RPBE//rev-vdW-DF2 run on CH₃CHO* → CH₃CO* + H* on Rh(111) (remark: the saddle is mainly another motion than the bond's breaking) finished: Ea from the adsorbed reactant = 0.15 eV, apparent activation barrier, referenced to the gas-phase reactant = 0.17 eV
HSE06 + Boltzmann transport with a constant mean free path run on BaAl2Si2 (space group I4/mmm), r2SCAN structure (remark: the same calculation in r2SCAN missed its lab check; a component's sign depends on the scattering that is assumed) finished: ordinary RH at 295 K (H ∥ a, low-field limit, negative if electron-like) = 16.7 ×10⁻¹⁰ m³/C, low-field ordinary RH (295 K, H ∥ c) = 0.178 ×10⁻¹⁰ m³/C, direction-averaged ordinary low-field Hall coefficient RH at 295 K (negative for electrons) = 11.2 ×10⁻¹⁰ m³/C
r²SCAN run on amorphous indium gallium zinc oxide with an atomic ratio of In:Ga:Zn = 2:3:1, O atom (bonded to 1 In and 2 Ga; 3.75 Å from the defect) at interstitial H (charge -1; as H on metal; nearest metals Zn at 1.6 Å, Ga at 1.9 Å, Zn at 2.3 Å, Ga at 2.8 Å and Ga at 3.0 Å) (remark: not checked against measurements; a learned potential made the glass; usually not the lowest form at this charge; without the cell's charged background, about 0.2 eV higher per unit of positive charge; with the core hole its sign may differ) finished: initial-state O 1s core-level shift (CLS) from the mean O binding energy in the defect-free film = -0.26 eV, O 1s binding energy shift without final-state effects, relative to the same atom in the absence of the defect = -0.01 eV
HISS run on monoclinic HfO2 (space group P21/c), F on O's site next to a vacancy of O, on the O site with 4 Hf neighbours at a mean 2.20 Å and the O site with 3 Hf neighbours at a mean 2.08 Å, net spin 1 μB at charge 0 and 0 μB at charge -1 (remark: this method missed its lab check) finished: (0/-) defect level above the top of the valence band = 6.13 eV, (0/-) defect level below the bottom of the conduction band = 0.44 eV
ωB97M-V//ωB97X-D3(BJ) run on gas-phase ion-pair dissociation e⁻ + SiH(OH) → Si(OH)⁺ + H⁻ + e⁻ (remark: not checked against measurements) finished: thermochemical threshold at 0 K = 8.83 eV
RPBE//rev-vdW-DF2 run on adsorbed COOH on Mo(110) with preadsorbed O at 6.2 atoms/nm², surface cell area 1.12 nm² (remark: the same calculation in rev-vdW-DF2 missed its lab check on clean surfaces) finished: formation energy relative to H₂O(g), CH₄(g) and H₂(g) = 1.81 eV, E_ads − E_ads(clean surface), positive if weaker = 0.27 eV
HSE06 ΔSCF on r2SCAN geometries run on rutile germanium dioxide (space group #136), complex formed by a vacancy on the oxygen sublattice and silicon replacing germanium, charge 0, atom: Si with 5 O at 1.67 to 1.76 Å, part of the defect (remark: such values missed their lab check; the frozen core may make Si's shifts 10 to 20% too large) finished: Si 2p binding energy minus that of silicon substituting for germanium in charge state 0 = 0.06 eV
r²SCAN run on sapphire (alumina), phosphorus replacing aluminum finished: no. of unpaired e⁻ (charge +2) = 0.0, no. of unpaired e⁻ (charge 0) = 0.0, no. of unpaired e⁻ (charge -1) = 1, no. of unpaired e⁻ (charge -2) = 0.0, no. of unpaired e⁻ (charge -4) = 0.0, P site-projected magnetic moment inside the PAW augmentation sphere, defect charge -1 = 0.39 μB
scalar-relativistic r2SCAN run on an isolated pair of neutral Co and Mo atoms, lowest electronic state found, positive if the Mo end is positive finished: electric dipole moment μ(r = 1.2 Å) = 2.21 D, electric dipole moment μ(r = 1.3 Å) = 1.11 D, electric dipole moment μ(r = 1.4 Å) = 1.13 D, electric dipole moment μ(r = 1.5 Å) = 1.16 D, electric dipole moment μ(r = 1.6 Å) = 1.18 D, electric dipole moment μ(r = 1.8 Å) = 1.26 D
r²SCAN run on sphalerite (zinc sulfide), complex formed by an interstitial hydrogen atom and sodium replacing zinc, charge 0, C3v symmetry, local vibrational mode: the 5th highest of 8, 2-fold degenerate, in a phonon gap finished: KE(defect Na)/KE(mode) = 0.29, highest single-atom kinetic energy fraction of the mode among 3 S neighbors at 2.53 Å from the defect Na atom = 0.14, mode kinetic energy fraction on S at 2.53 Å from the defect Na atom (2nd highest value among 3 such neighbors) = 0.14, KE(S)/KE(mode) for S at 2.53 Å from defect Na (3rd highest ratio of 3 such atoms) = 0.14, fraction of the mode's kinetic energy on a Zn atom 2.81 Å from the defect's Na atom (largest fraction among 3 such atoms) = 0.04, 2nd highest kinetic energy distribution (KED) fraction among the 3 zinc atoms 2.81 Å from the defect's sodium = 0.04
B3LYP-D4/C-PCM run on first transition state in the aqueous cleavage of the Si-O bond of Si(OH)3-OC2H5 (a cluster model of deposited SiO2) by F⁻, 3 further explicit waters, etchant at 1 mol/L, associative path; at this point: Si-F forms finished: Si-O bond distance (bond to the leaving group) = 1.682 angstrom, imaginary frequency (absolute value) = 139 cm⁻¹, forming Si–F bond distance = 2.121 angstrom, attack angle relative to the bond to the leaving group = 175 deg
HSE06 on r2SCAN+rVV10 geometries run on antipolar o-HfO₂ (Pbca) with 6.25% Sr cation substitution compensated by 3.12% vacancies on the O sublattice, unstressed, disorder represented by a single Hf₃₀Sr₂O₆₂ quasirandom cell (remark: not checked against measurements) finished: calculated VBM–CBM gap (counting any defect levels) = 5.8 eV